First-principles data

crystal  symmetry  functional  remark  formation energy from the elements [eV atom⁻¹]
Co4Sb4TeS3  P1  GGA-PBEsol  -  -0.4
CdCu$_{2}$SiSSe$_{3}$  Cm, monoclinic  PET-OMAD-S (machine-learned potential)  -  -0.4
intermetallic ZrCoPt$_{2}$  I4/mmm, tetragonal  HSE06 hybrid DFT  doubtful: it includes the strain energy of another functional's geometry  -1.0
In2Al3P5  R3m  r2SCAN meta-GGA  -  -0.6
intermetallic Mg$_{3}$ZrPt$_{2}$  Pmc2$_{1}$, orthorhombic  PET-OMat-S (machine-learned potential)  -  -0.7
indium gallium aluminum arsenide In$_{3}$GaAl$_{4}$As$_{8}$  Pm, monoclinic  rSCAN  doubtful: it includes the strain energy of another functional's geometry  -0.5
Hg$_{3}$MgSeTe$_{3}$  Pmm2, orthorhombic  HSE06 hybrid DFT  doubtful: it includes the strain energy of another functional's geometry  -0.5
barium strontium oxide BaSr$_{3}$O$_{8}$  Immm, orthorhombic  r2SCAN+D3(BJ)  -  -2.1